First-principles data

r2SCAN + Boltzmann transport with a constant mean free path predicts that KCu4S3 (#123) (crystal structure from r2SCAN) (remark: not checked against measurements) has a three-axis-averaged transverse orbital Δρ/ρ(0) at Bℓ = 100 T nm (ℓ the mean free path) of 0.74 %, a three-axis-averaged transverse orbital Δρ/ρ(0) at Bℓ = 1000 T nm (ℓ the mean free path) of 28 %, a three-axis-averaged longitudinal orbital magnetoresistance at Bλ = 100 T·nm of 0.20 % and a three-axis-averaged longitudinal orbital magnetoresistance at Bλ = 1000 T·nm of 3.1 %. transition-state theory on r2SCAN+rVV10 predicts that the reaction Ru(tmm)(CO)3 → Ru(tmm)(CO)2* + CO* (Ru(tmm)(CO)3 = tricarbonyl(trimethylenemethane)ruthenium) at a full inhibitor layer of 1,2,4-triazole (bound by triazole → C2H3N3*; 3.8 per nm²) on bare Ru(0001) (1.57 nm² cell, gas at 10 Pa) (remark: not checked against measurements; an unconfirmed saddle; the inhibitors move aside, over an unknown barrier; with estimated vibrations) has an Arrhenius parameter E_a for the rate constant from the adsorbed state at 250 °C of 0.71 eV, a log10 of the pre-exponential factor for the reaction from the adsorbed state in s⁻¹ at 250 °C of 12.5, a log10(k/s⁻¹) from the adsorbed state at 250 °C of 5.6, a log10 k_r (reverse reaction, k_r in s⁻¹) at 250 °C of 0.5 and a log10(forward TOF / s⁻¹) at 250 °C, without the back reaction of -1.8. CCSD(T)//ωB97X-D3(BJ) gives the abstraction Al(CH3)2Cl(g) + H(g) → Al(CH3)2(g) + HCl(g) (remark: the same calculation in ωB97M-V missed its lab check on activation energies; the saddle lies below the separated products) an activation enthalpy ΔH‡ at 298 K for the doublet pathway from isolated reactants of 74.8 kJ mol⁻¹. r2SCAN on r2SCAN+rVV10 geometries gives a C atom (bonded to O and Fe; the higher in binding energy of 2 such; one of 2 alike) of gaseous pentacarbonyliron (Fe(CO)5) (isolated molecule) a C Bader charge (ground state) of 1.01 e and a Q_Bader of C (final state, incl. core-hole charge) of 0.46 e. HISS gives an As_O center in m-hafnia (3-fold Hf-coordinated O site, mean distance 2.08 Å, total magnetic moment 0 μB for q = +1 and 1 μB for q = 0) (remark: it has rearranged away from the named sites; one charge is never the lowest (negative U)) a ΔQ (+1/0) of 5.28 amu^½ Å and a maximum atomic displacement between charge states +1 and 0 of 0.49 Å. r2SCAN+rVV10 predicts that XeF2 on clean anatase TiO2(101) (adsorbed without dissociation, 0.86/nm²) (remark: at best metastable, as a reacted form is lower in r2SCAN+rVV10) has a net Bader charge of the adsorbate of 0.03 e and a vacuum-level change caused by the adsorbate of -0.44 eV. RPBE//rev-vdW-DF2 predicts that the reaction Ti(N(CH3)2)3(Cp)* → Ti(cyclo[CCHCHCHCH])(N(CH3)2)3* + H* on Al-terminated Al3Ti(110) has a transition-state energy referenced to the vapour-phase reactant of 2.31 eV. r²SCAN gives an In atom (bonded to 5 O and 1 H; to 6 O without the defect; 2.14 Å from the defect) at an O vacancy holding one H (charge +1; as H on metal; the missing O was bonded to 3 In and 1 Ga; nearest metals In at 2.2 Å, In at 2.2 Å, In at 2.3 Å, Ga at 2.4 Å and In at 3.1 Å) in amorphous In-Ga-Zn-O (In:Ga:Zn = 4:1:1) (remark: not checked against measurements; a learned potential made the glass; without the cell's charged background, about 0.2 eV higher per unit of positive charge; with the core hole its sign may differ) an initial-state In 1s core-level shift (CLS) from the mean In binding energy in the defect-free film of 0.15 eV and an In 1s binding energy shift in the initial-state approximation, relative to the same atom without the defect of 0.32 eV.